DFT results

formula & symmetry & case & theory & remark & average distance between the defect C and its 3 neighbouring Ge atoms in a supercell of 64 lattice sites sampled at a single k-point [angstrom] \\
\hline
diamond-cubic Ge & Fd$\bar{3}$m & nearest-neighbor C$_{Ge}$–Bi$_{Ge}$ pair, at the experimental lattice parameters, charge state 0, C_3v symmetry & DFT (PBEsol) & the cell may be too small & 2.060 \\